Simulation summary

Hf2ReS3Se3, two-dimensional crystal by PBEsol (remark: doubtful: the cell and its end members may not have kept one structure) → alloy formation energy referenced to the corresponding HfSSe and ReSSe sheets -34.24 meV atom⁻¹